Calculated properties

Hf4Se7Te in P3m1, neutral Se vacancy (site 7 of 7), 36-atom cell, from the pure elements
functional: SevenNet-0 (machine-learned potential)
remark: doubtful: it includes the strain energy of another functional's geometry
formation energy: 2.85 eV

Mg2TiRh4In in P4/mmm, neutral In vacancy, 32-atom cell, from the pure elements
functional: PET-MAD-S 1.6 (machine-learned potential)
formation energy: 3.33 eV